Calculated properties

LaY5Sb6 (space group C2/m) by MS1 → mean density of states in a window of roughly ±0.4 eV centred on E_F 0.144 states/eV per atom